{"formula": "MoSc2O6", "sg": "No. 14", "xc": "r2SCAN", "volume [Å³ per atom]": 11}
{"formula": "GaLaSr2S5", "sg": "No. 33", "xc": "r2SCAN", "energy of formation [eV per atom]": -2.0}
{"formula": "Co4Nb5Ge", "sg": "No. 8", "xc": "r2SCAN", "remark": "the magnetic order is undecided", "largest atomic moment [μB]": 1.89, "magnetisation [T]": 0.26, "size of the spin polarisation at Fermi level [%]": 0.00, "lead of parallel spins over the best other order [meV per magnetic atom]": -7}
{"formula": "Al10Ga3O17", "sg": "No. 12", "case": "element: Ga", "xc": "r2SCAN", "mean screening shift of Ga 2p3/2 [eV]": 1.11}
{"formula": "indium monoantimonide", "sg": "No. 205", "observed": "InSb (zincblende, F-43m): bulk modulus = 46.5 GPa (ultrasonic)", "xc": "r²SCAN+rVV10", "bulk modulus [GPa]": 46}
{"formula": "Co2Zn3", "sg": "P4132", "xc": "r2SCAN", "energy of formation [eV per atom]": -0.1}
{"formula": "Ga2SnVO4", "sg": "P21/m", "xc": "r²SCAN+U+rVV10", "remark": "the magnetic order is undecided", "net moment [μB per atom]": 0.0}
{"formula": "Cr(OH)Cl2·H2O", "sg": "No. 80", "xc": "r²SCAN+U", "volume [Å³ per atom]": 16}
{"formula": "GeV3OS4", "sg": "No. 2", "xc": "r²SCAN+rVV10", "density [g/cm³]": 4.14, "energy above competing phases [meV/atom]": 79, "cohesive energy [eV/atom]": 5.06, "states at Fermi level [per eV per atom]": 0.22}
{"formula": "GaCoFe5Ge", "sg": "No. 123", "xc": "r2SCAN", "bulk modulus [GPa]": 155}
{"formula": "Ga2TeF4", "sg": "P21/c", "xc": "r²SCAN+rVV10", "energy of formation [eV per atom]": -2.3}
{"formula": "Co4WTaB2", "sg": "No. 38", "xc": "r2SCAN", "density [g/cm³]": 12.31, "energy above competing phases [meV/atom]": 67, "cohesive energy [eV/atom]": 6.20, "states at Fermi level [per eV per atom]": 0.21}
{"formula": "Zr2Te3F2", "sg": "No. 2", "xc": "r²SCAN+rVV10", "energy of formation [eV per atom]": -2.1}
{"formula": "GaGe", "sg": "No. 44", "xc": "r2SCAN", "net moment [μB per atom]": 0.0}
{"formula": "rubidium iron molybdate", "sg": "No. 147", "xc": "r²SCAN+U", "bulk modulus [GPa]": 15}
{"formula": "CrHfO5", "sg": "P4/n", "xc": "r²SCAN+rVV10", "calculated band gap [eV]": 1.1}